Calculations on a neutral Al vacancy in ScAlN2 [P-4m2] (32-atom cell) with r2SCAN yield a net spin moment of the cell of 3 μB and a largest spin moment on one atom of 0.433 μB.

Calculations on Re on the Mo site (ReMo) in molybdenite (molybdenum disulphide) [P63/mmc] (1 in 8) with PBE+D3(BJ) (remark: doubtful) yield a net spin moment of the cell of 0.248 μB and a largest spin moment on one atom of 0.096 μB.

With r2SCAN, we obtain for a neutral missing P atom (VP) in gallium orthophosphate [I-4] (30-atom cell) a net spin moment of the cell of 1 μB and a largest spin moment on one atom of 0.213 μB.

Calculations on Be on the Li site (BeLi) in Li2CdMn3O8 [R-3m] (1 in 4) with LDA+U yield a net spin moment of the cell of 19 μB and a largest spin moment on one atom of 3.229 μB.

Calculations on a neutral missing P atom (VP) (next to 1 Ga and 3 In) in InGa2P3 [P3m1] (24-atom cell) with PBEsol (remark: doubtful: the moment doesn't fit the electron count, so bands are partly filled on this k-mesh) yield a net spin moment of the cell of 0.776 μB and a largest spin moment on one atom of 0.085 μB.

Calculations on Mg substituting for Li (9-fold site) in Li3Sb [P63/mmc] (1.85% Mg) with LDA (remark: doubtful) yield a net spin moment of the cell of 0.250 μB and a largest spin moment on one atom of 0.021 μB.

Calculations on Cl on the O site (ClO) (site 2 of 4) in ordered Si0.25Ge0.75O2 [C2] (12.5% Cl) with PBE yield a net spin moment of the cell of 1 μB and a largest spin moment on one atom of 0.118 μB.

With PBE, we obtain for Mn substituting for Ru (next to 1 Ge, 6 Ru and 6 Si) in Ru4GeSi3 [R3] (1 in 16) a net spin moment of the cell of 1 μB and a largest spin moment on one atom of 1.104 μB.

Calculations on the neutral Li self-interstitial (Li(i)) in hexagonal lithium peroxide [P63/mmc] (32-atom cell) with mBJ yield a net spin moment of the cell of 1 μB and a largest spin moment on one atom of 0.480 μB.

With PBEsol, we obtain for a neutral Ga-on-Se antisite (GaSe) in a sheet of ordered GaSe0.5S0.5 (32-atom cell) (remark: doubtful) a net spin moment of the cell of 0.998 μB.

Calculations on a neutral missing Hg atom (VHg) (site 3 of 3) in ordered Hg0.5Zn0.5S [P3m1] (36-atom cell) with PBEsol (remark: doubtful) yield a net spin moment of the cell of 0.110 μB and a largest spin moment on one atom of 0.026 μB.

With r2SCAN, we obtain for a neutral As-on-Al antisite (AsAl) (site 5 of 6) in Al6PAs5 [Pm] (24-atom cell) a net spin moment of the cell of 0.003 μB and a largest spin moment on one atom of 0.000 μB.